Calculations on cubic niobium monophosphide in Fm-3m with PBEsol yield a density of states within about 0.2 eV of the Fermi level of 0.719 states/eV per atom, a mean Fermi velocity of 6.885 10⁵ m/s, a shear modulus (Hill average) of 82.97 GPa, a Young's modulus (Hill average) of 216.6 GPa, an elastic constant C11 of 441.8 GPa and an elastic constant C12 of 56.98 GPa.
Calculations on trigonal TaMoSSe3 in P3m1 (+2% biaxial strain in the (0001) plane) with LDA yield a density of states within about 0.2 eV of the Fermi level of 0.457 states/eV per atom.
With PBEsol, we obtain for monoclinic B3PAsSb in Cm a density of 5.105 g/cm³, a mean distance to the nearest neighbour of 2.022 Å, a lattice constant a of 11.33 Å, a lattice constant b of 3.411 Å, a lattice constant c of 4.843 Å and a β of the conventional cell of 115.3 °.
With PBE0, we obtain for tetragonal CdHgSe2 in P-4m2 a calculated smallest direct gap of 1.183 eV.
Calculations on rhombohedral Hg2Zn3S3Se2 in R3m with PET-MAD-S 1.6 (machine-learned potential) yield a lowest optical phonon at the zone centre (negative if imaginary) of 21.31 cm⁻¹.
Calculations on trigonal Re2Se3Te in P3m1 with LDA yield a magnetic moment of 0.00 μB per atom.
Calculations on tetragonal CdZnO2 in P-4m2 (-0.5% biaxial strain in the (100) plane) with PBEsol yield an energy relative to the unstrained cell of 0.412 meV/atom and a mean in-plane stress, positive in tension of -0.888 GPa.
With PBEsol, we obtain for monoclinic SnSi3O8 in C2/m (+2% biaxial strain in the (010) plane, other dimensions held) a calculated smallest direct gap of 2.925 eV.
With r2SCAN, we obtain for Ni2Cu3 in C2/m (-1.5% biaxial strain in the (001) plane) a longest distance from Cu to its first shell of neighbours of 2.541 Å and a strain normal to the (001) plane of 1.669 %.
Calculations on trigonal MgCdSn2O4 in P3m1 with PBE yield a density of 5.040 g/cm³, a mean distance to the nearest neighbour of 2.143 Å, a lattice constant a of 3.455 Å, a lattice constant c of 27.92 Å and a mean distance from the Sn site to its 4 nearest neighbours of 2.434 Å.
With r2SCAN, we obtain for Zr3GeO8 in Pmmm (+3% uniaxial strain along [010]) a hole mass (harmonic mean over directions) of 2.177 m_e, an energy relative to the unstrained cell of 11.29 meV/atom and a uniaxial stress, positive in tension of 10.08 GPa.
Calculations on orthorhombic Hf2ZrTiSi4 in Pmm2 with PET-OMat-S (machine-learned potential) yield a volume of 17.2 Å³ per atom.
Calculations on tetragonal Hf2Ti3N5 in I4/mmm (+2.4% uniaxial strain along [001]) with PET-OMat-S (machine-learned potential) yield an energy relative to the unstrained cell of 7.774 meV/atom and a uniaxial stress, positive in tension of 9.223 GPa.
With PBE+D3(BJ), we obtain for trigonal LiScS2 in P3m1 (-1% biaxial strain in the (0001) plane) a calculated smallest direct gap of 1.337 eV.
Calculations on hexagonal zinc monosulfide (-0.75% biaxial strain in the (10-10) plane) with PET-MAD-S 1.6 (machine-learned potential) yield an energy relative to the unstrained cell of 0.866 meV/atom and a mean in-plane stress, positive in tension of -0.983 GPa.
Calculations on monoclinic Bi3Sb in Pm with LDA yield a lowest optical phonon at the zone centre (negative if imaginary) of 24.46 cm⁻¹.